Simulation summary

| compound | space group | functional | result |
|---|---|---|---|
| Mo2W | P-1 | r²SCAN | mean Bader charge (W) -0.14 e; mean Bader charge (Mo) 0.07 e |
| ScPd2Ga2 | Pmmn | r²SCAN | mean Bader charge (Sc) 1.61 e; mean Bader charge (Pd) -0.94 e; mean Bader charge (Ga) 0.13 e |
| Na2BaH4 | Cmcm | r2SCAN+rVV10 | mean Bader charge (Na) 0.83 e; mean Bader charge (Ba) 1.40 e; mean Bader charge (H) -0.76 e |
| AlGaCu2Se4 | I-42m | r²SCAN | mean Bader charge (Cu) 0.41 e; mean Bader charge (Ga) 1.07 e; mean Bader charge (Al) 2.19 e; mean Bader charge (Se) -1.02 e |
| Sn3Nb2Hf4C3 | C2/c | r²SCAN | mean Bader charge (Hf) 1.64 e; mean Bader charge (Nb) 1.21 e; mean Bader charge (Sn) -0.88 e; mean Bader charge (C) -2.12 e |
| CeHgF6 | Fm-3m | r²SCAN | mean Bader charge (Ce) 2.66 e; mean Bader charge (Hg) 1.45 e; mean Bader charge (F) -0.68 e |
| Ta6RaO16 | Amm2 | r²SCAN | mean Bader charge (Ra) 1.67 e; mean Bader charge (Ta) 3.07 e; mean Bader charge (O) -1.26 e |
| ZrHfC | P3m1 | r²SCAN | mean Bader charge (Hf) 1.00 e; mean Bader charge (Zr) 1.24 e; mean Bader charge (C) -2.24 e |
| RbAsTe2 | P1 | r2SCAN+rVV10 | mean Bader charge (Rb) 0.82 e; mean Bader charge (As) 0.03 e; mean Bader charge (Te) -0.42 e |
| double perovskite Ba2NiMoO6 | Fm-3m | r2SCAN+U | mean Bader charge (Ba) 1.60 e; mean Bader charge (Ni) 1.37 e; mean Bader charge (Mo) 2.85 e; mean Bader charge (O) -1.24 e |
| MnBiTlBr6 | P-31c | r2SCAN+U+rVV10 | mean Bader charge (Tl) 0.72 e; mean Bader charge (Bi) 1.53 e; mean Bader charge (Mn) 1.36 e; mean Bader charge (Br) -0.60 e |
| silver hexaselenohypodiphosphate | P212121 | r²SCAN | mean Bader charge (Ag) 0.36 e; mean Bader charge (P) 0.40 e; mean Bader charge (Se) -0.37 e |